DFT results

At the r2SCAN+SOC level, a neutral missing Au atom (site 3 of 7) in orthorhombic Au12BiIn3 (space group Amm2, orthorhombic) (32 atoms per supercell, pure elements as reference) (remark: doubtful: it includes the strain energy of another functional's geometry) shows a formation enthalpy of 0.14 eV.